Calculated properties

We ran r2SCAN meta-GGA on LiGa₂Al₂ (Cmmm) and found that its total magnetic moment per atom is 0.0 μB per atom. We ran r2SCAN+rVV10 on Ga4SnTeSe3 (Pa-3) and found that its volume is 27 Å^3/atom.